Calculated properties

Compound  Symmetry  Theory  Remark  Result
NbMoO2  Pm  r2SCAN meta-GGA  the magnetic order is undecided  modulus of the electron spin polarization P(EF) 36 %
monoclinic CrVTe4  No. 10  r2SCAN+rVV10  -  modulus of the electron spin polarization P(EF) 71 %
Mn2ZnGa  I4/mmm  r2SCAN meta-GGA  -  modulus of the electron spin polarization P(EF) 20 %
orthorhombic Ti3Ta3Mn6Ge5Si  No. 38  r2SCAN meta-GGA  -  modulus of the electron spin polarization P(EF) 3 %; energy by which FM order is favored over the best competing order 53 meV per magnetic atom